At the r2SCAN level, hafnium replacing calcium (HfCa) in Ca6Ag16N [Im-3m] (1/12 substitution) shows a substitution energy E_sub of 1.13 eV.
According to r2SCAN+rVV10, Sr2Ag2Ga(010) surface [C2/c] (thickness t = 12.1 Å) has a workfunction of 2.95 eV.
According to r2SCAN, Co2Al2Ge [P-3m1] has a density of states within about 0.4 eV of the Fermi energy of 0.591 states/eV per atom.
According to SG4, AgAu3In8 [P422] has a volume of 21.6 Å³ per atom.
According to r2SCAN, platinum replacing molybdenum (PtMo) in MoAl5 [R-3c] (1/8 substitution) has a density of states within about 0.4 eV of the Fermi energy of 0.289 states/eV per atom.
At the r2SCAN level, silver replacing vanadium (Ag(V)) in vanadium dioxide(R) (1/8 substitution) shows a lattice parameter a of 4.589 Å, a c-axis lattice parameter of 2.881 Å, an avg. dopant–NN distance (6 neighbors) of 2.196 Å and a ΔV/V (per-atom volumes) of 3.968 %.
At the r2SCAN level, zinc replacing magnesium (ZnMg) in Sr4Mg3 [Cmmm] (1/12 substitution) shows a substitution energy E_sub of 0.25 eV.
According to PBEsol, iridium replacing platinum (IrPt) in PtAg3 [Pm-3m] (1/8 substitution) has a density of states within about 0.4 eV of the Fermi energy of 0.449 states/eV per atom.